* ordered Ga0.25Al0.75P0.5As0.5 in Pmm2: r2SCAN maximum first-shell Al–neighbour separation r_max 2.442 Å
* ordered Sc0.25Ga0.25Al0.5N in Pmm2: r2SCAN maximum first-shell Al–neighbour separation r_max 1.919 Å
* ordered Sc0.25Ga0.5Al0.25N in Pmm2, +3% uniaxial strain parallel to [100]: r2SCAN maximum first-shell Al–neighbour separation r_max 1.944 Å, average lateral strain -0.856 %
* GaAl2P3 in Imm2, -1% uniaxial strain parallel to [100]: r2SCAN maximum first-shell Al–neighbour separation r_max 2.367 Å, average lateral strain 0.236 %